Calculated properties

With HSE06, we obtain for a two-dimensional (2D) nanosheet of PbI2 an E_vac − E_CBM of 3.72 eV.
With HSE06, we obtain for Au3Ni5Co2Fe2 in Cm, #8 a calculated band gap of 0.00 eV.
With PBEsol, we obtain for Ag2AuSiSe4 in I-42m, #121 a bulk modulus B of 65 GPa.
With PBEsol, we obtain for a neutral tellurium vacancy (next to 3 Ba, 2 Ca and 1 Y) in YCaBa2Te4 in P2/m, #10 (32-atom cell, from the pure elements) an E_form of 4.07 eV.
With r2SCAN+rVV10, we obtain for a neutral bromine vacancy (next to 3 V) in a sheet of CdV2Br6 (27-atom cell) (remark: not the ground state) an ionization potential of 4.91 eV.
With r²SCAN, we obtain for ZnCa2NAs(100) in P21/m, #11 (12.7 Å film) a surface formation energy of 0.79 J/m².
With PET-OMat-S (machine-learned potential), we obtain for Mo3Cr in P4/mmm an enthalpy of formation of 0.06 eV/atom.
Calculations on Al5NiPd4 in P4/mmm, #123 with r2SCAN+rVV10 yield a near-Fermi-level density of states (DOS, window half-width ≈ 0.4 eV) of 0.328 states/eV per atom.
Calculations on a sulfur-on-oxygen substitution (site 2 of 3) in RhSrBaO3 in C2/m, #12 (1 in 18) with HSE06 yield a near-Fermi-level density of states (DOS, window half-width ≈ 0.4 eV) of 0.258 states/eV per atom.
Calculations on Ru2CaAs2 in I4/mmm, #139 with HSE06 yield a near-Fermi-level density of states (DOS, window half-width ≈ 0.2 eV) of 0.207 states/eV per atom.
With HSE06, we obtain for Al2NiIr2Zr3Mg in Amm2, #38 (remark: doubtful: it includes the strain energy of another functional's geometry) an enthalpy of formation of -0.81 eV/atom.
Calculations on GaInSe2Te2 in P1, #1 with HSE06 yield an enthalpy of formation of -0.35 eV/atom.
With r2SCAN+rVV10, we obtain for Rh4VMg3 in R-3m, #166 a near-Fermi-level density of states (DOS, window half-width ≈ 0.4 eV) of 0.425 states/eV per atom.
With r²SCAN, we obtain for a neutral gallium antisite on the indium site (site 1 of 2) in Ga4In2BP7 in Cm, #8 (28-atom cell) an average outward breathing displacement of the defect's nearest neighbours of -0.131 Å and a max. displacement of host atoms of 0.159 Å.
Calculations on L12 Pt3Mn with PBEsol+DMFT yield a max. long-lived d moment (PM state) of 3.898 μB and a max. instantaneous d moment of 4.014 μB.
Calculations on CrVTaC2 in R3m, #160 with HSE06 (remark: doubtful: it includes the strain energy of another functional's geometry) yield an enthalpy of formation of -0.20 eV/atom.